Computed values

crystal	case	functional	remark	non-radiative electron-capture barrier by Marcus theory, starting from charge state +1 [eV]	classical hole capture barrier at charge 0 from the configuration coordinate diagram [eV]
zinc-blende SiGe	selenium-on-silicon substitution (Se_Si), alloy with ordered site occupancy, spin-only moment 1 μ_B at charge state +1, 0 μ_B at charge state 0	DFT (r2SCAN)	such barriers missed their lab check, and real ones can be far lower	0.61	2.46